Simulation summary

A two-dimensional structure of vulcanite CuTe (1L) was studied in r²SCAN+D3(BJ), where its cleavage energy equals 0.46 J/m².
Within SCAN, a neutral Ga vacancy in GaAlBAs3 (space group P3m1) (24-atom cell) (remark: doubtful) is found to have a net spin moment of the cell of 1.037 μB.
Within revPBE, the (001) surface of KH (space group Fm-3m) (11.2 Å thick layer) (remark: doubtful: it includes the strain energy of another functional's geometry) is found to have a surface energy of 0.08 J/m².
The neutral Cs vacancy (V_{Cs}) in CsLaS2 (space group R-3m) (biaxial ε_∥ = +2%, (0001) plane in the ordered lattice's basis, cell size 28 atoms, μ_i at pure-element values) was studied in PBE+D3(BJ) (remark: doubtful: it includes the strain energy of another functional's geometry), where its formation energy equals 4.20 eV.